At the DFT-r2SCAN level, Ru3WTa4 (I4/mmm, No. 139) (remark: metallic, and in good metals electrons carry most of the heat) shows a Wiedemann–Franz electronic thermal conductivity at room temperature of 12 W/(m K), a B/G ratio of 2.60, a v_l of 5.06 km s⁻¹, a S-wave velocity V_S of 2.55 km s⁻¹, an average acoustic velocity of 2.86 km s⁻¹, a Debye temperature (Θ_D) of 338 K and a minimum lattice thermal conductivity of 0.89 W/(m K).

At the DFT-r2SCAN level, Ti6Ga2As (P-62m) (remark: metallic, and in good metals electrons carry most of the heat) shows a Wiedemann–Franz electronic thermal conductivity at room temperature of 15 W/(m K), a B/G ratio of 1.75, a v_l of 6.48 km s⁻¹, a S-wave velocity V_S of 3.69 km s⁻¹, an average acoustic velocity of 4.10 km s⁻¹, a Debye temperature (Θ_D) of 481 K and a minimum lattice thermal conductivity of 1.2 W/(m K).

At the DFT-r2SCAN level, SnTaTi2 (Cmcm, No. 63) (remark: metallic, and in good metals electrons carry most of the heat) shows a Wiedemann–Franz electronic thermal conductivity at room temperature of 12 W/(m K), a B/G ratio of 2.25, a v_l of 5.01 km s⁻¹, a S-wave velocity V_S of 2.65 km s⁻¹, an average acoustic velocity of 2.96 km s⁻¹, a Debye temperature (Θ_D) of 337 K and a minimum lattice thermal conductivity of 0.84 W/(m K).

At the DFT-r2SCAN level, Ni4AgZn5 (P4/mmm) (remark: metallic, and in good metals electrons carry most of the heat) shows a Wiedemann–Franz electronic thermal conductivity at room temperature of 140 W/(m K), a B/G ratio of 2.76, a v_l of 4.96 km s⁻¹, a S-wave velocity V_S of 2.45 km s⁻¹, an average acoustic velocity of 2.75 km s⁻¹, a Debye temperature (Θ_D) of 354 K and a minimum lattice thermal conductivity of 1.0 W/(m K).

At the DFT-r2SCAN level, Ga2Pt4HfY (P-6m2, No. 187) (remark: metallic, and in good metals electrons carry most of the heat) shows a Wiedemann–Franz electronic thermal conductivity at room temperature of 33 W/(m K), a B/G ratio of 2.93, a v_l of 4.14 km s⁻¹, a S-wave velocity V_S of 2.01 km s⁻¹, an average acoustic velocity of 2.26 km s⁻¹, a Debye temperature (Θ_D) of 257 K and a minimum lattice thermal conductivity of 0.66 W/(m K).

According to DFT-r2SCAN, SnHf4SiC2 (P-6m2, No. 187) (remark: metallic, and in good metals electrons carry most of the heat) has a Wiedemann–Franz electronic thermal conductivity at room temperature of 29 W/(m K), a B/G ratio of 1.53, a v_l of 5.15 km s⁻¹, a S-wave velocity V_S of 3.05 km s⁻¹, an average acoustic velocity of 3.37 km s⁻¹, a Debye temperature (Θ_D) of 396 K and a minimum lattice thermal conductivity of 0.97 W/(m K).

According to DFT-r2SCAN, ZnNiYGe2 (I-4m2, No. 119) (remark: metallic, and in good metals electrons carry most of the heat) has a Wiedemann–Franz electronic thermal conductivity at room temperature of 42 W/(m K), a B/G ratio of 1.93, a v_l of 5.14 km s⁻¹, a S-wave velocity V_S of 2.85 km s⁻¹, an average acoustic velocity of 3.17 km s⁻¹, a Debye temperature (Θ_D) of 369 K and a minimum lattice thermal conductivity of 0.92 W/(m K).

At the DFT-r2SCAN level, MgIr4Zn2Ga (P4/mmm) (remark: metallic, and in good metals electrons carry most of the heat) shows a Wiedemann–Franz electronic thermal conductivity at room temperature of 150 W/(m K), a B/G ratio of 2.07, a v_l of 4.85 km s⁻¹, a S-wave velocity V_S of 2.63 km s⁻¹, an average acoustic velocity of 2.94 km s⁻¹, a Debye temperature (Θ_D) of 364 K and a minimum lattice thermal conductivity of 0.98 W/(m K).

According to r2SCAN+rVV10, ZnY2Sb4 (P-4m2, No. 115) (remark: metallic, and in good metals electrons carry most of the heat) has a κ_e at room temperature (Wiedemann–Franz, r2SCAN) of 29 W/(m K), a B/G ratio of 1.96, a v_l of 4.09 km s⁻¹, a S-wave velocity V_S of 2.25 km s⁻¹, an average acoustic velocity of 2.51 km s⁻¹, a Debye temperature (Θ_D) of 252 K and a minimum lattice thermal conductivity of 0.54 W/(m K).

At the DFT-r2SCAN level, Ga2Y4N (I4/mmm, No. 139) (remark: metallic, and in good metals electrons carry most of the heat) shows a Wiedemann–Franz electronic thermal conductivity at room temperature of 9.2 W/(m K), a B/G ratio of 1.84, a v_l of 5.08 km s⁻¹, a S-wave velocity V_S of 2.85 km s⁻¹, an average acoustic velocity of 3.17 km s⁻¹, a Debye temperature (Θ_D) of 331 K and a minimum lattice thermal conductivity of 0.74 W/(m K).

At the DFT-r2SCAN level, Rh2NiLaB (P4/mmm, No. 123) (remark: metallic, and in good metals electrons carry most of the heat) shows a Wiedemann–Franz electronic thermal conductivity at room temperature of 43 W/(m K), a B/G ratio of 3.03, a v_l of 5.09 km s⁻¹, a S-wave velocity V_S of 2.43 km s⁻¹, an average acoustic velocity of 2.74 km s⁻¹, a Debye temperature (Θ_D) of 332 K and a minimum lattice thermal conductivity of 0.92 W/(m K).

At the DFT-r2SCAN level, PtCa2P (Amm2, No. 38) (remark: metallic, and in good metals electrons carry most of the heat) shows a Wiedemann–Franz electronic thermal conductivity at room temperature of 8.3 W/(m K), a B/G ratio of 2.12, a v_l of 4.33 km s⁻¹, a S-wave velocity V_S of 2.33 km s⁻¹, an average acoustic velocity of 2.60 km s⁻¹, a Debye temperature (Θ_D) of 273 K and a minimum lattice thermal conductivity of 0.62 W/(m K).

At the DFT-r2SCAN level, SnNi2Pr2 (Immm, No. 71) (remark: metallic, and in good metals electrons carry most of the heat) shows a Wiedemann–Franz electronic thermal conductivity at room temperature of 13 W/(m K), a B/G ratio of 3.22, a v_l of 3.84 km s⁻¹, a S-wave velocity V_S of 1.80 km s⁻¹, an average acoustic velocity of 2.03 km s⁻¹, a Debye temperature (Θ_D) of 216 K and a minimum lattice thermal conductivity of 0.53 W/(m K).

At the DFT-r2SCAN level, Zr6Si2P (P-62m, No. 189) (remark: metallic, and in good metals electrons carry most of the heat) shows a Wiedemann–Franz electronic thermal conductivity at room temperature of 25 W/(m K), a B/G ratio of 1.68, a v_l of 6.39 km s⁻¹, a S-wave velocity V_S of 3.68 km s⁻¹, an average acoustic velocity of 4.09 km s⁻¹, a Debye temperature (Θ_D) of 453 K and a minimum lattice thermal conductivity of 1.1 W/(m K).

At the DFT-r2SCAN level, InAu2Ho (Fm-3m, No. 225) (remark: metallic, and in good metals electrons carry most of the heat) shows a Wiedemann–Franz electronic thermal conductivity at room temperature of 38 W/(m K), a B/G ratio of 4.34, a v_l of 3.19 km s⁻¹, a S-wave velocity V_S of 1.34 km s⁻¹, an average acoustic velocity of 1.52 km s⁻¹, a Debye temperature (Θ_D) of 164 K and a minimum lattice thermal conductivity of 0.43 W/(m K).

At the DFT-r2SCAN level, In2Pt2Sc (Pmmn, No. 59) (remark: metallic, and in good metals electrons carry most of the heat) shows a Wiedemann–Franz electronic thermal conductivity at room temperature of 29 W/(m K), a B/G ratio of 3.19, a v_l of 3.92 km s⁻¹, a S-wave velocity V_S of 1.85 km s⁻¹, an average acoustic velocity of 2.08 km s⁻¹, a Debye temperature (Θ_D) of 227 K and a minimum lattice thermal conductivity of 0.57 W/(m K).